DFT results

RPBE//rev-vdW-DF2 run on Ni(CO)₂ adsorbed on the Ni/Si-terminated NiSi(111) surface (remark: the same calculation in rev-vdW-DF2 missed its lab check) finished: formation energy (against Ni(s), CH4(g), H2O(g) and H2(g)) = 3.05 eV
ωB97M-V//ωB97X-D3(BJ) run on gas-phase reaction HfFCl₂⁻ → HfFCl⁻ + Cl (remark: not checked against measurements) finished: dissociation energy at 0 K = 5.32 eV